Simulation summary

When the LuRu2Si2(100) surface (I4/mmm, tetragonal) (4.2 Å film) is calculated with r²SCAN, the density of states within about 0.2 eV of the Fermi energy is 0.951 states/eV per atom.